acac adsorbed on Si-terminated MnP-type RhSi(011) (axes b < a < c), acac: acetylacetonate; RPBE//rev-vdW-DF2 (remark: the same calculation in rev-vdW-DF2 missed its lab check); formation energy taking CH4(g), H2O(g) and H2(g) as reference states 6.05 eV
one added water molecule (whole or as two hydroxyls) in amorphous In-Ga oxide (In:Ga = 3:1), at a site beside a void where it rests at charge 0 as two hydroxyls, with O bonded to Ga at 1.85 Å, In at 2.14 Å, and O bonded to In at 2.13 Å, In at 2.63 Å, Fermi level at the conduction band minimum, against water vapour; DD-PBE0 (remark: a learned potential made the glass; not checked against measurements, and a related check on crystals missed; without dispersion; one site in one model); formation energy in charge state 0 -0.88 eV
RhH(PF3)* on Rh(111); RPBE//rev-vdW-DF2 (remark: the same calculation in rev-vdW-DF2 missed its lab check; a ligand is bound by another atom than usual); ΔE_form (ref. Rh(s), HF(g), PH3(g), H2(g)) -1.26 eV
atomic C adsorbed on Ir(111) precovered with 3.9 CH per nm², 1.03 nm² cell; RPBE//rev-vdW-DF2 (remark: the same calculation in rev-vdW-DF2 missed its lab check on clean surfaces); formation energy ΔEf with respect to gaseous CH4 and H2 2.09 eV; ΔΔE_ads vs. clean surface (positive = weaker binding) 0.35 eV
cyclo-CH2CH2CH2CH2CH adsorbed on the Al/Co-terminated CoAl(110) surface; RPBE//rev-vdW-DF2 (remark: the same calculation in rev-vdW-DF2 missed its lab check); formation energy ΔEf with respect to gaseous CH4 and H2 5.37 eV
Mo(PF3)4* on Mo(110); rev-vdW-DF2 (remark: this method missed its lab check); ΔE_form (ref. Mo(s), HF(g), PH3(g), H2(g)) -9.65 eV
SiHN(CH3)2 adsorbed on Ni-terminated δ-Ni2Si(100) (axes b < a < c); optB88-vdW//rev-vdW-DF2 (remark: the same calculation in rev-vdW-DF2 missed its lab check); formation energy ΔEf with respect to gaseous CH4, NH3, SiH4 and H2 -0.19 eV
O vacancy near the o-Hf0.5Zr0.5O2(100)/a-SiO2 interface, 0.7 Å into the amorphous SiO2 from interface 2, at a site bonded to 1 Hf + 1 Si, Fermi level at the VBM of orthorhombic Hf0.5Zr0.5O2, against O2 molecules; HSE06 (remark: one site in one model; includes a wider rearrangement of the stack; not checked against measurements); defect formation energy in charge state 0 4.26 eV
interstitial Cl in amorphous InGaZnO4 of low density (5.53 g/cm³), at a site where it rests at charge -1 as a chloride ion, with Cl bonded to Zn at 2.32 Å, Fermi level at the conduction band minimum, against ½Cl2; r2SCAN (remark: a learned potential made the glass; not checked against measurements; one site in one model); formation energy in charge state -1 -1.23 eV
F on O's site in amorphous Ga-Zn oxide (Ga:Zn = 2:1), at an O site originally bonded to Ga at 1.84 Å, Ga at 1.86 Å, Ga at 1.87 Å, Fermi level at the conduction band minimum, against ½F2 and ½O2; HISS (remark: a learned potential made the glass; not checked against measurements; one site in one model; the ion has left its site, so it's more like an interstitial near a neutral vacancy); formation energy in charge state -1 0.61 eV
N2 molecule at an interstitial site in amorphous InGaZnO with an In:Ga:Zn ratio of 1:3:2, site next to a void, relaxing at q = 0 to an N2 molecule with no N–metal bonds, Fermi level at the CBM, referenced to gas-phase N2; r2SCAN (remark: a learned potential made the glass; not checked against measurements; without dispersion; one site in one model); formation energy in charge state 0 0.54 eV
CH3NCH adsorbed on Si-terminated TiSi(210) (axes b < c < a); rev-vdW-DF2 (remark: this method missed its lab check); formation energy taking CH4(g), NH3(g) and H2(g) as reference states 1.88 eV
a-In-Ga-Zn-O (In:Ga:Zn = 2:1:3) containing an H_i defect, site average, EF at the conduction-band edge, referenced to ½H2; HISS (remark: a learned potential made the glass; not checked against measurements); formation energy in charge state +1 -0.51 eV; E_f (q = -1, hydride only at q = -1) 0.86 eV
C adsorbed on the Co/Si-terminated CoSi(100) surface with 15.4 preadsorbed Si atoms per nm², lateral cell area: 1.17 nm²; optB88-vdW//rev-vdW-DF2 (remark: the same calculation in rev-vdW-DF2 missed its lab check on clean surfaces; the surface itself rearranges); formation energy ΔEf with respect to gaseous CH4 and H2 1.42 eV; ΔΔE_ads vs. clean surface (positive = weaker binding) -1.10 eV
amorphous Ga2O3 with one O atom replaced by F, relative to half a molecule each of F2 and O2, electron chemical potential at the CBM, O site originally bonded to Ga at 1.84, 1.84 and 1.91 Å; DD-PBE0 (remark: a learned potential made the glass; not checked against measurements; one site in one model; may include the glass's own relaxation); formation energy in charge state +1 1.81 eV
CH2NCH on Hf/N-terminated HfN(100); rev-vdW-DF2 (remark: this method missed its lab check; the program warned about an electronic state); formation energy taking CH4(g), NH3(g) and H2(g) as reference states 2.58 eV
+2 charged peroxide defect (self-trapped holes) in amorphous indium gallium zinc oxide (In:Ga:Zn = 2:1:1), on atoms within a few Å of an O site at the VBM, initially bonded to Ga (1.88 Å), Zn (1.88 Å) and Zn (1.91 Å), EF at the CBM, relative to the pristine film; HSE06 (remark: a learned potential made the glass; not checked against measurements, and a related check on crystals missed; one site in one model); formation energy in charge state +2 3.16 eV
near-interfacial V_O in an amorphous Al2O3/InGaZn4O7 bilayer, both layers amorphous, at a depth of 6.7 Å in amorphous InGaZn4O7 from interface 2, with 1 Ga, 1 In and 1 Zn nearest neighbors, EF = E_VBM of a-InGaZn4O7, relative to molecular O2; HISS (remark: one site in one model; not converged with the cell's size; a lower structure may be missing; not checked against measurements); defect formation energy in charge state +2 -0.65 eV
Mo(HF)NF2 adsorbed on Mo/N-terminated β-Mo2N(001); optB88-vdW//rev-vdW-DF2 (remark: the same calculation in rev-vdW-DF2 missed its lab check); ΔE_form (ref. Mo(s), HF(g), NH3(g), H2(g)) -3.21 eV
one excess H2O in molecular or dissociated (2 OH) form in a-InGaZnO (In/Ga/Zn = 1/1/2), at a site beside a void where it rests at charge 0 as two hydroxyls, with O bonded to Ga at 1.88 Å, In at 2.18 Å, and O bonded to Zn at 1.99 Å, Ga at 2.06 Å, Zn at 2.09 Å, Fermi level at the conduction band minimum, against water vapour; HSE06 (remark: a learned potential made the glass; not checked against measurements, and a related check on crystals missed; without dispersion; one site in one model); formation energy in charge state 0 -0.47 eV
HCO on Al/Sc-terminated Al3Sc(111); optB88-vdW//rev-vdW-DF2 (remark: the same calculation in rev-vdW-DF2 missed its lab check); formation energy taking CH4(g), H2O(g) and H2(g) as reference states 0.82 eV
CH3NH on Al/Ni-terminated NiAl(110); RPBE//rev-vdW-DF2 (remark: the same calculation in rev-vdW-DF2 missed its lab check); formation energy taking CH4(g), NH3(g) and H2(g) as reference states 1.27 eV
COOH on a tetragonal MoSi2(110) surface terminated by both Mo and Si atoms; RPBE//rev-vdW-DF2 (remark: the same calculation in rev-vdW-DF2 missed its lab check); formation energy taking H2O(g), CH4(g) and H2(g) as reference states 1.93 eV
a-In-Ga-Zn-O (In:Ga:Zn = 3:2:1) containing an H_i defect, mean over 9 sites with 2 In around the site, Fermi level at the conduction band minimum, against ½H2; HSE06 (remark: a learned potential made the glass; not checked against measurements); E_f (q = -1, hydride only at q = -1) 1.31 eV
Al(CH3)Cl adsorbed on Al-terminated Al3Ta(110); r²SCAN+rVV10//rev-vdW-DF2 (remark: the same calculation in rev-vdW-DF2 missed its lab check); ΔE_form (ref. Al(s), CH4(g), HCl(g), H2(g)) -1.51 eV
Cl_O in amorphous Ga-Zn oxide (Ga:Zn = 1:5), O site with Ga–O = 1.82 Å and Zn–O = 1.94, 2.07, 2.11 Å before defect formation, EF = E_CBM, chemical potentials from ½Cl2 and ½O2; HISS (remark: a learned potential made the glass; not checked against measurements; one site in one model); formation energy in charge state +1 2.75 eV
Al(dmap)(CH3) adsorbed on Cu(111), dmap: 1-dimethylamino-2-propoxide; RPBE//rev-vdW-DF2 (remark: the same calculation in rev-vdW-DF2 missed its lab check); formation energy E_f with respect to solid aluminum and gaseous CH4, H2O, NH3 and H2 5.28 eV
IrCl on the Si-terminated IrSi(011) surface (axes b < a < c); rev-vdW-DF2 (remark: this method missed its lab check); ΔEf (vs. Ir(s), HCl(g), H2(g)) -0.22 eV
O_i point defect near the interface of a-Al2O3 on a-InGa3Zn2O8, 1.6 Å from interface 2 in a-InGa3Zn2O8, bonded to 1 O for q = +2 and to 2 Ga + 1 Zn for q = -2, EF at the VBM of a-InGa3Zn2O8, relative to O2 molecules; HISS (remark: one site in one model; includes a wider rearrangement of the stack; not checked against measurements); defect formation energy in charge state -1 3.53 eV; defect formation energy in charge state -2 5.22 eV
Ru(cyclo[C(C(CH3)2)CHCHC(CH3)CHCH]) adsorbed on Ru(10-11); RPBE//rev-vdW-DF2 (remark: the same calculation in rev-vdW-DF2 missed its lab check); ΔEf (vs. Ru(s), CH4(g), H2(g)) 10.48 eV
substitutional F at the O site in a-InGaZnO with In:Ga:Zn = 2:3:1, at an O site with original Ga–O bonds of 1.86 and 2.06 Å and In–O bonds of 2.20 and 2.23 Å, EF at the CBM, referenced to ½F2 and ½O2; r2SCAN (remark: a learned potential made the glass; not checked against measurements; one site in one model); formation energy in charge state +1 -0.14 eV
adsorbed HCO on Si–Ti-terminated C54-TiSi2(131) (lattice constants ordered a < b < c); optB88-vdW//rev-vdW-DF2 (remark: the same calculation in rev-vdW-DF2 missed its lab check); formation energy taking CH4(g), H2O(g) and H2(g) as reference states 0.33 eV